the reaction SiHCl3* → SiHCl2* + Cl* on Si-terminated MnP-type RhSi(011) (axes b < a < c) precovered with 20.2 Rh per nm² (slab cell with a surface area of 1.58 nm²) was studied in RPBE//rev-vdW-DF2 (remark: an adsorbed state may be short-lived; it may split as it lands; the saddle is mainly another motion than the bond's breaking; the reactant is unbound in this method, so this means little), where its activation barrier from the adsorbed reactant equals 0.34 eV.
Al(CH3)3Cl* → Al(CH3)3* + Cl* on Ru(0001) was studied in optB88-vdW//rev-vdW-DF2 (remark: the same calculation in rev-vdW-DF2 missed its lab check; a bond is so stretched that an adsorbate may be little more than its pieces; only an estimate, as no saddle converged; the top lies below the separated reactants or products), where its activation barrier from the adsorbed reactant equals 0.22 eV.
*RhCl(PF3)2 → *Rh(PF3)2 + *Cl on Rh(211) predosed with chlorine to 5.6 atoms nm⁻² (slab cell with a surface area of 1.78 nm²) was studied in optB88-vdW//rev-vdW-DF2 (remark: the same calculation in rev-vdW-DF2 missed its lab check on clean surfaces' barriers; a bond is so stretched that an adsorbate may be little more than its pieces; an adsorbed state may be short-lived; it may split as it lands; the saddle has no imaginary mode on a rigid slab), where its activation barrier from the adsorbed reactant equals 0.22 eV.
Within optB88-vdW//rev-vdW-DF2, the reaction Zr(CH3)2Cp2* → Zr(CH2)(CH3)Cp2* + H* on Al-terminated D023-ZrAl3(110) (remark: the same calculation in rev-vdW-DF2 missed its lab check; the barrier may be too low, as DFT didn't follow the whole path) is found to have an activation barrier from the adsorbed reactant of 0.94 eV and an energy of the transition state relative to the gas-phase reactant of 0.11 eV.
the dissociation of adsorbed N2O into adsorbed N2 and O on CH2CHCH2-precovered Ir(111) (2.9 CH2CHCH2 per nm²) (slab cell with a surface area of 1.03 nm²) was studied in rev-vdW-DF2 (remark: this method missed its lab check on clean surfaces' barriers), where its activation barrier from the adsorbed reactant equals 0.02 eV, its reverse activation barrier from the separately adsorbed products equals 1.93 eV, its energy of the transition state relative to the gas-phase reactant equals -0.95 eV and its energy of the transition state less that on the clean surface, both relative to the gas equals -0.43 eV.
Within rev-vdW-DF2, Ta(CH3O)5(NH)(ads) → Ta(CH3O)4(NH)(ads) + CH3O(ads) on ε-TaN(10-11) (N termination) (remark: this method missed its lab check) is found to have an activation barrier from the adsorbed reactant of 0.10 eV.
Within optB88-vdW//rev-vdW-DF2, the decomposition Si(CH3)2(CHCH2)* → Si(CH3)(CHCH2)* + CH3* on θ-CuAl2(101) with Al/Cu termination (remark: the same calculation in rev-vdW-DF2 missed its lab check) is found to have an activation barrier from the adsorbed reactant of 0.97 eV.
the reaction tmeda* → CH3N(CH3)CH2CH2* + N(CH3)2* on Al-terminated Ni2Al3(10-11) (tmeda: tetramethylethylenediamine) was studied in rev-vdW-DF2 (remark: this method missed its lab check), where its activation barrier from the adsorbed reactant equals 1.12 eV and its energy of the transition state relative to the gas-phase reactant equals -0.53 eV.